First-principles data

According to r²SCAN, the (101) surface plane of NdRu2Ge2 (I4/mmm) (a half layer of Nd termination above Ru) has a surface energy γ of 2.04 J/m^2.

At the r2SCAN+rVV10 level, the (001) surface plane of ZnIn2Te3Se (P1) (a half layer of In termination above 2 Te, from the bulk band edges) shows an ionisation energy of 5.07 eV.

According to r2SCAN+rVV10, the (010) surface of C14H12CdN8S2 (P-1) (ending in H over H and C) has a cleavage energy of 14.2 meV Å⁻² and a mean of the two principal surface stresses (tension positive) of 0.1 N/m.

At the r2SCAN+rVV10 level, SnAsTe3 (R3m) shows an E_exfol of 22.1 meV Å⁻², an exfoliation energy E_exf of 65 meV per atom, a single-layer electronic density of states at the Fermi energy of 0.44 per eV per atom, a vacuum level difference between the two sides of the monolayer of 0.03 eV and a layer height h from lowest to highest nucleus of 7.14 Å.

According to r²SCAN, the (110) surface plane of Cu2Ti3O8 (C2/m) (O termination above O and Cu, from the bulk band edges) has an electron affinity of 5.89 eV.

According to r²SCAN, the (100) surface plane of Sr2CuInO3S (P4/nmm) (Sr2CuInO3S termination above Sr2CuInO3S, from the bulk band edges) has an electron affinity of 2.19 eV.

At the DD-RSH-CAM level, Sb on Te's site in CdInSbTe (R3m) shows a transition level ε(-1/0) measured from the VBM of 0.03 eV and a transition level ε(-1/0) measured down from the CBM of 0.95 eV.

According to r²SCAN, a small hole polaron in zinc aluminum selenide (I-4) has a polaron stabilization energy of 0.16 eV, a level position above the VBM of 0.83 eV and a lattice deformation energy of 0.67 eV.